Compound; Symmetry; Case; Method; Remark; Result
amorphous indium gallium oxide with an atomic In:Ga ratio of 1:5; -; "O atom (bonded to 3 Ga; 3.33 Å from the defect) at interstitial H (charge +1; as a hydroxyl; nearest metals Ga at 2.5 Å, Ga at 2.6 Å, In at 2.8 Å, Ga at 2.8 Å and In at 2.9 Å)"; HSE06 on r2SCAN geometries; "such values missed their lab check; a learned potential made the glass"; nuclear quadrupole coupling constant C_Q of ¹⁷O 5.81 MHz
amorphous indium gallium oxide with an atomic In:Ga ratio of 1:2; -; O atom (neighbours Ga at 1.82 Å (which has 5 O), Ga at 1.89 Å (5 O), Ga at 2.04 Å (5 O)), quenched sample no. 3, free of defects, convolved with a 1 eV broadening function, energies calibrated on the observed peak of ZnO; r2SCAN with half a core hole; "not checked against measurements; a learned potential made the glass"; "cross section at the 1st of 2 maxima in the O K-edge NEXAFS spectrum 1.39 Mb; oxygen K-edge photoabsorption cross section at peak 2 of 2 0.84 Mb"
amorphous indium gallium zinc oxide with an atomic ratio of In:Ga:Zn = 4:2:3; -; "Ga atom (neighbours O at 1.88 and 1.90 Å; H at 1.62 Å; nearest metal Zn at 3.07 Å; 1.62 Å from the defect) with the most spin in its sphere at an O vacancy with one H 2.8 Å away (charge 0; as H on metal; the missing O was bonded to 2 In and 1 Ga; the metals nearest to the vacant site are Ga at 1.8 Å, Ga at 2.3 Å, In at 2.4 Å, Zn at 2.5 Å and In at 2.9 Å)"; HSE06 on r2SCAN geometries; "not checked against measurements; a learned potential made the glass; it may ionize in a larger cell; this method's Ga and In couplings were 30 to 70% too small in two measured radicals; the isotropic part lacks core polarization; this form is never the stable one in HSE06"; "⁶⁹Ga isotropic HFC constant 2502 MHz; smallest-magnitude principal value of the ⁶⁹Ga hyperfine tensor 2418 MHz; ⁶⁹Ga HFC tensor principal value of intermediate magnitude 2425 MHz; principal value of A(⁶⁹Ga) with the largest magnitude 2662 MHz"
α-cristobalite SiO2(101) with 4.9 single silanols per nm²; -; "band of the O-H stretch of weakly hydrogen-bonded OH bonded to Si (the higher in wavenumber of 2 such; one mode per cell) at the reacting site before the step O-HfBr3* + NH3 → O-HfBr2(NH2)* + HBr (earlier: HfBr4 binds at O-H and loses Br as HBr), 1.6 nm² cell"; PBEsol; "not checked against measurements; rough, from few k-points"; infrared intensity per cell, sum of the two in-plane polarizations 440 km/mol
InAlP₂; P4̄m2; interstitial Cr (Crᵢ); r2SCAN; a lower state may be missing; "unpaired-spin count for q = +2 4; unpaired-spin count for q = +1 5; local magnetic moment on the Cr atom in charge state +2, within its PAW sphere 3.13 Bohr magnetons; local magnetic moment on the Cr atom in charge state +1, within its PAW sphere 3.45 Bohr magnetons"
amorphous-phase As₂Se₃; -; one Ar atom; PBE0-D3(BJ) on r2SCAN+rVV10 geometries; "not checked against measurements; a learned potential made the glass"; solution energy E_sol at the lowest-energy site (gas-phase reference, negative = bound, median over 5 simulation cells) -0.08 eV
β-Si3N4(0001) with 6.0 NH2 and 6.0 NH per nm²; -; band of the scissor of NH2 bonded to Si (3 modes per cell) at the reacting site before the step N-H* + Ru(EtCp)(dmpd) → N-Ru(EtCp)* + Hdmpd (dmpd = 2,4-dimethylpentadienyl), 1.5 nm² cell; PBEsol; such values missed their lab check in r2SCAN+rVV10; intensity-weighted band centre (harmonic) 1443 1/cm
(0001) face of AlN with three quarters of its outermost aluminum atoms bound to NH₂ and the remainder to NH₃; -; "F atom (no bond to the surface; accepting 3 H bonds from N) of reacted hexafluorobutadiene (split into C4HF5 (with H from the slab, on N) and F (with no bond to the surface)), adsorbed at an areal density of 1.00/nm²"; r2SCAN ΔSCF on r2SCAN+rVV10 geometries; "not checked against measurements; the slab has an unscreened polarization field; other products may be lower"; "E_B(F 1s) minus E_B of F bonded to C in gaseous C₄F₆ (F–C 1.35 Å) -7.40 eV; initial-state part of the F 1s shift (relative to F bonded to C in gaseous C4F6, F-C 1.35 Å) -5.74 eV; final-state (screening) part of the F 1s shift (relative to F bonded to C in gaseous C4F6, F-C 1.35 Å) -1.66 eV"